[r²SCAN] LiInS2 in Pna21: shear modulus of elasticity = 18 GPa, E-modulus = 46 GPa
[r²SCAN] Co2Al in P-3m1, (11-20) surface: surface energy = 2.26 J m⁻²
[r²SCAN] Fe5Ni2 in R-3m, (10-10) surface: electron work function = 4.19 eV
[r2SCAN+rVV10] MgB2O4 in Pbcn: shear modulus of elasticity = 26 GPa, E-modulus = 71 GPa